Simulation summary

TASK gives defect complex V_O + 2 H near the heterointerface of an amorphous HfO2 film on amorphous InGaZn4O7 (at a depth of 1.0 Å in amorphous HfO2 from interface 1) (remark: one site in one model; one charge is only metastable; the passivant doesn't stay bonded at the defect; the defect moves or rebonds away from this site; a nearby site is lower; a lower state of another sort isn't counted; its depth differs with its charge; the same calculation in HSE06 missed its lab check) a defect level (+4/+2) above EV of a-InGaZn4O7 of 2.44 eV.